{"formula": "bixbyite In2O3", "sg": "Ia-3", "case": "Ga–O defect pair (Ga_In–O_i), charge +1, spin 1/2, on the In site with 6 O at a mean 2.19 Å, about C1 symmetry, nucleus: In with 6 O at 2.13 to 2.24 Å, 4.7 Å from the atom with the most spin", "xc": "HSE06", "remark": "the isotropic part lacks core polarization", "smallest-magnitude principal value of the ¹¹⁵In hyperfine tensor [MHz]": -5.97, "principal ¹¹⁵In hyperfine coupling constant of intermediate magnitude [MHz]": -9.08, "¹¹⁵In hyperfine A-tensor eigenvalue with the largest absolute value [MHz]": -9.34}
{"formula": "zinc-blende InP", "sg": "F-43m", "case": "Ga on P's site, charge 0, spin 1, about C3v symmetry, nucleus: In with 3 P at 2.54 to 2.57 Å and 1 Ga at 2.69 Å, 2.69 Å from the atom with the most spin, mean of 3 alike", "xc": "HSE06", "remark": "the ground state is unsure; the isotropic part lacks core polarization", "smallest-magnitude principal value of the ¹¹⁵In hyperfine tensor [MHz]": 235, "principal ¹¹⁵In hyperfine coupling constant of intermediate magnitude [MHz]": 237, "¹¹⁵In hyperfine A-tensor eigenvalue with the largest absolute value [MHz]": 376}